DFT results

Compound  System  Theory  Remark  Result
the reaction Si3H8* → SiH3SiHSiH3* + H* on Si-terminated PtSi(011) (axes b < a < c)  -  rev-vdW-DF2  this method missed its lab check  activation energy from the adsorbed reactant 0.15 eV; energy of the activated complex relative to the reactant in the gas phase -0.33 eV
aqueous cleavage of the In-O bond of In(OH)2(H2O)-OZn(OH)(H2O)2 (a cluster model of an oxide of In, Ga, Zn or Sn, such as IGZO or ITO) by HF2⁻  pathway with the entering group first bound to the metal, at 1 M etchant with 3 more explicit waters  PBE0-D3(BJ)/SMD//B3LYP-D4  this method missed its lab check; the metal has fewer neighbors than in many solids, so may react far more easily than its film; the metal may hold too few waters; ωB97M-V's barriers on metals are below measured ones; forms with a further bridge, which can be much lower, were left out  Gibbs free energy of activation ΔG‡ at 25 °C for the greatest climb from the reactants or any previously reached minimum 26.3 kJ mol⁻¹; log10 k (Eyring, per bond, k in s⁻¹, 25 °C, 1 M etchant) 8.2
benzotriazole adsorbed on amorphous SiO2 with 4.1 Si-CH3 per nm²  molecularly adsorbed at 0.69 per nm²  r²SCAN+rVV10  one small patch, and a learned potential made the glass  d_min(H···O) for N-H···O hydrogen bonds donated by the adsorbate 2.19 Å
Ge–Si bond oxidation in Ge(SiH3)(OH)2-SiH3 (SiGe cluster model) by aqueous HOCl  3 more waters included explicitly, 1 mol dm⁻³ etchant, oxidation proceeds stepwise  r²SCAN-D4/SMD//B3LYP-D4  this method missed its lab check; the change with temperature is unreliable; ωB97M-V's barriers for Ge and SiGe are far above those from measured etch rates  log10 k (Eyring, per bond, k in s⁻¹, 80 °C, 1 M etchant) 3.8
La-doped, O-deficient tetragonal Hf0.5Zr0.5O2 (P42/nmc) with La on 6.25% of cation sites and compensating vacancies on 1.56% of O sites  epitaxially strained to the (111) plane of the polar phase at +3% biaxial strain, in its own lowest-energy orientation, single Hf15Zr15La2O63 SQS  r²SCAN+rVV10  not checked against measurements; the tetragonal cell is distorted, and is tetragonal only on average  pseudocubic lattice parameter, shortest axis 5.174 Å; intermediate-length cell edge in the pseudocubic setting 5.185 Å; longest cell edge in the pseudocubic setting 5.231 Å
gas-phase reaction Cu(iPr-amd) → Cu + iPr-amd  iPr-amd: N,N'-diisopropylacetamidinate  rev-vdW-DF2//PBE0-D3(BJ)  not checked against measurements  reaction enthalpy at 298 K 253.6 kJ mol⁻¹
H-covered diamond(111)  neutral Ge atom on C's site, in-plane supercell area of 0.88 nm²  HSE06-D3(BJ)//r²SCAN+rVV10  its k-points omit Γ, so the gap may be too wide  computed gap of the thin slab with its surface states (with Ge in the third atomic layer) 3.32 eV; highest occupied level of the slab (with Ge in the third atomic layer, relative to vacuum) -4.00 eV; lowest unoccupied level of the slab (with Ge in the third atomic layer, relative to vacuum) -0.68 eV; computed gap of the thin slab with its surface states (with Ge in the fourth atomic layer) 3.38 eV; highest occupied level of the slab (with Ge in the fourth atomic layer, relative to vacuum) -4.04 eV; lowest unoccupied level of the slab (with Ge in the fourth atomic layer, relative to vacuum) -0.66 eV
polar orthorhombic Hf0.5Zr0.5O2 containing Ge on 6.25% of cation sites and uncompensated V_O on 1.56% of O sites  relaxed lattice parameters and positions (zero stress), one Hf15Zr15Ge2O63 SQS, no configurational averaging  GGA-PBEsol  not checked against measurements  lattice parameter a 5.257 Å; cell parameter b 5.020 Å; c lattice parameter 5.061 Å
rutile TiO2  Ga_Ti defect, charge +1, spin 1, about Cs symmetry, nucleus: O with 3 Ti at 1.93 to 2.00 Å, 2.75 Å from the atom with the most spin, mean of 4 alike  r²SCAN on HSE06 geometries  in a test radical the isotropic part was over 25% off the all-electron value  ¹⁷O hyperfine coupling (Axx + Ayy + Azz)/3 -2.18 MHz; ¹⁷O anisotropic HFCC A_aniso (A∥ = A_iso + 2A_aniso) -2.37 MHz
the gas-phase reaction Hf(vinyl)Cl3 → HfHCl3 + C2H2  -  ωB97M(2)//PBE0-D3(BJ)  not checked against measurements; the saddle lies below the separated products  one-step activation enthalpy at 298 K 169.7 kJ mol⁻¹
β-Si3N4  As_Si defect, μ_tot(q = -2) = 1 μB, μ_tot(q = -3) = 0 μB  r²SCAN + one-dimensional multiphonon theory with HSE06 coupling  it has rearranged away from the named sites; one charge is never the lowest (negative U); other routes probably dominate; the repulsion is overstated; such values missed their lab check badly, and real capture can be far faster  direct non-radiative multiphonon capture cross-section for electrons at 300 K, defect initially in charge state -2 6.1e-22 cm²
(3-aminopropyl)triethoxysilane adsorbed on bare W(110)  molecularly adsorbed at 0.67 per nm²  r²SCAN+rVV10  -  Bader net charge on the adsorbed molecule or its fragments -0.25 e; ΔΦ_ads -1.91 eV
clean TiN(100)  (2,4-dimethylpentadienyl)(ethylcyclopentadienyl)ruthenium adsorbed on a full inhibitor layer of trimethoxy(propyl)silane (bound by Si(nPr)(OMe)3 → SiC5H13O2* + CH3O*; 1.7 per nm²), less one molecule per cell,, A = 1.78 nm² per cell  transition-state theory on r²SCAN+rVV10  not checked against measurements; its electronic state is in doubt; with estimated vibrations  activation energy of non-dissociative desorption at 250 °C (Arrhenius) 0.96 eV; log10 of the attempt frequency for molecular desorption in s⁻¹ at 250 °C 18.9; log10 of the rate constant for non-dissociative desorption in s⁻¹ at 150 °C 7.4; log10 of the rate constant for non-dissociative desorption in s⁻¹ at 250 °C 9.7; log10 of the rate constant for non-dissociative desorption in s⁻¹ at 350 °C 11.1
the gas-phase reaction AlBr2Cl → AlBr2 + Cl  -  CCSD(T)//PBE0-D3(BJ)  not checked against measurements  reaction enthalpy at 298 K 473.5 kJ mol⁻¹
the reaction SiF2I2* → SiF2I* + I* on Ru/Si-terminated CsCl-type RuSi(110)  -  rev-vdW-DF2  this method missed its lab check; an adsorbed state has a lower form, perhaps behind a barrier; it probably has a faster way to split  activation energy from the adsorbed reactant 0.19 eV
gas-phase reaction In(NMe2)2 → In(NMe2) + NMe2  -  a collision-limit estimate on ωB97M(2)//PBE0-D3(BJ)  not checked against measurements; at the collision or kT/h limit  common logarithm of an upper bound on the high-pressure-limit rate constant in s⁻¹ at 400 °C 13.1
Zn-doped GaAs (F-43m, 3.4×10²⁰ cm⁻³, 1.56% of Ga sites substituted)  neutral dopants in a periodic supercell, undoped r2SCAN lattice parameters, without SOC  TASK on r²SCAN geometries  not checked against measurements  penetration of the Fermi level into the valence band of the impurity-free host with as many holes in a uniform negative background 0.151 eV
scandium–silver neutral-atom pair in isolation  lowest-energy state found, classical scattering from the repulsive branch, as a function of c.m. collision energy  scalar-relativistic CCSD(T)  not checked against measurements  momentum-transfer cross section at 100 eV 4.06 Å²; momentum-transfer cross section at 300 eV 2.49 Å²; momentum-transfer cross section at 1000 eV 1.37 Å²; momentum-transfer cross section at 3000 eV 0.698 Å²
lanthanum–mercury neutral-atom pair in isolation  lowest-energy electronic solution found, vs. two non-interacting atoms  scalar-relativistic ωB97M-V  not checked against measurements  interatomic potential at 1.5 Å 44.69 eV; interatomic potential at 1.6 Å 30.83 eV; interatomic potential at 1.8 Å 14.99 eV; interatomic potential at 2 Å 7.289 eV; interatomic potential at 2.2 Å 3.425 eV; interatomic potential at 2.4 Å 1.466 eV
gas-phase reaction InCl(NMe2)2 → In(NMe2)2 + Cl  -  a collision-limit estimate on ωB97M-V//PBE0-D3(BJ)  not checked against measurements; a structure keeps a stray imaginary mode  common logarithm of an upper bound on the high-pressure-limit rate constant in s⁻¹ at 200 °C -27.3; common logarithm of an upper bound on the high-pressure-limit rate constant in s⁻¹ at 300 °C -19.5; common logarithm of an upper bound on the high-pressure-limit rate constant in s⁻¹ at 400 °C -14.0
amorphous InGaZnO4  O atom (bonded to 1 In, 1 Ga and 2 Zn; 3.18 Å from the defect) at an O vacancy (charge +2; the missing O was bonded to 2 In and 2 Ga; nearest metals Ga at 2.2 Å, In at 2.3 Å, Ga at 2.3 Å, In at 2.7 Å and Zn at 3.0 Å)  LAK on r²SCAN geometries  such values missed their lab check; a learned potential made the glass; includes a lasting rearrangement of the glass  ¹⁷O QCC (C_Q) 2.95 MHz
gaseous CH2FCHCH  -  ωB97M-V//ωB97X-D3(BJ)  not checked against measurements  adiabatic electron affinity 1.25 eV
V_O defect in the TiN(001)–a-HfO2–TiN(001) sandwich  interface 2, a-HfO2 side, 7.2 Å from the electrode's surface plane, site bonded to 3 Hf, 8.6×10¹³ /cm²  LAK  one site in one model; only metastable here; includes a wider rearrangement of the stack; not checked against measurements  E^f at EF of the metal electrode, vs. O2 molecules 6.39 eV; E_scav(O), this site → interstitial in the electrode interior (negative = exothermic) 8.29 eV; energy cost of moving oxygen from this site into an existing nitrogen vacancy in the electrode (negative when favourable) 1.87 eV; E(O moved to nearer interface) − E(O at this site) 1.44 eV
GaN (wurtzite), Mg content 8.33% and Zr content 8.33% of cation sites  0 GPa, Ga40Mg4Zr4N48 quasirandom supercell, single configuration, one polar domain  r²SCAN+rVV10  -  e33 (clamped-ion) -0.85 C m⁻²; internal-strain contribution to the piezoelectric constant e33 2.10 C m⁻²; unrelaxed-ion elastic constant C33 418 GPa